Calculated properties

At the CCSD(T)//ωB97X-D3(BJ) level, the gas-phase DEA channel La(SH)$_3$ + e⁻ → La(SH)$_2$⁻ + SH (remark: not checked against measurements; a ground state's spin is unsure) shows a thermodynamic energy threshold E$_{thr}$ at 0 K of 2.60 eV.
According to ωB97M-V//ωB97X-D3(BJ), the gas-phase dissociative ionization e⁻ + GeF4(OMe2) → GeF4⁺ + Me2O + 2 e⁻ (remark: not checked against measurements) has a thermodynamic energy threshold E$_{thr}$ at 0 K of 15.17 eV.
According to CCSD(T)//ωB97X-D3(BJ), the gas-phase reaction e + LaCl → Cl⁺ + La + 2e (remark: not checked against measurements; includes a large, rough spin-orbit shift; a ground state's spin is unsure; spin-contaminated; an atom's spin-orbit lowering may be too small) has a thermodynamic energy threshold E$_{thr}$ at 0 K of 17.90 eV.
According to B2GP-PLYP-D3(BJ)//ωB97X-D3(BJ), dissociative electron ionisation of isolated MnI(CO)$_3$ (products: MnI(CO)$_2$, CO⁺, 2 e⁻) (remark: not checked against measurements; a ground state's spin is unsure; spin-contaminated) has a thermodynamic energy threshold E$_{thr}$ at 0 K of 15.75 eV.
At the B2GP-PLYP-D3(BJ)//ωB97X-D3(BJ) level, the gas-phase dissociative electron attachment e⁻ + Ti(MeCp)Br3 → TiBr3 + MeCp⁻ (remark: not checked against measurements) shows a thermodynamic energy threshold E$_{thr}$ at 0 K of 2.05 eV.
At the r2SCAN-D4//ωB97X-D3(BJ) level, the gas-phase dissociative ionization e⁻ + HfCp(NMe2)3 → HfCp(NMe2)2⁺ + NMe2 + 2 e⁻ (remark: not checked against measurements) shows a thermodynamic energy threshold E$_{thr}$ at 0 K of 8.92 eV.
According to PBE0-D3(BJ)//ωB97X-D3(BJ), the gas-phase dissociative electron attachment e⁻ + i-C3F7CN → (CF3)2CCN⁻ + F (parent molecule: heptafluoroisobutyronitrile) (remark: not checked against measurements) has a thermodynamic energy threshold E$_{thr}$ at 0 K of 0.43 eV.
According to B2GP-PLYP-D3(BJ)//ωB97X-D3(BJ), the gas-phase DEA channel TaF$_3$(NH$_2$) + e⁻ → TaF$_3$⁻ + NH$_2$ (remark: not checked against measurements) has a thermodynamic energy threshold E$_{thr}$ at 0 K of 2.98 eV.
According to B2GP-PLYP-D3(BJ)//ωB97X-D3(BJ), the gas-phase ion-pair formation e⁻ + GeMeEt → GeMe⁺ + C2H5⁻ + e⁻ (remark: not checked against measurements) has a thermodynamic energy threshold E$_{thr}$ at 0 K of 9.84 eV.
At the PBE0-D3(BJ)//ωB97X-D3(BJ) level, dissociative electron ionisation of isolated HONO (products: NO, OH⁺, 2 e⁻) (parent molecule: nitrous acid) shows a thermodynamic energy threshold E$_{thr}$ at 0 K of 15.05 eV.
At the B2GP-PLYP-D3(BJ)//ωB97X-D3(BJ) level, the gas-phase dissociative ionization e⁻ + AlMeF2 → AlMeF + F⁺ + 2 e⁻ (remark: not checked against measurements) shows a thermodynamic energy threshold E$_{thr}$ at 0 K of 24.14 eV.
At the B2GP-PLYP-D3(BJ)//ωB97X-D3(BJ) level, the gas-phase dissociative ionization e⁻ + CrO2H(OiPr) → Cr(O)H(OiPr) + O⁺ + 2 e⁻ (remark: not checked against measurements; the double hybrid and the other functionals disagree; spin-contaminated) shows a thermodynamic energy threshold E$_{thr}$ at 0 K of 19.79 eV.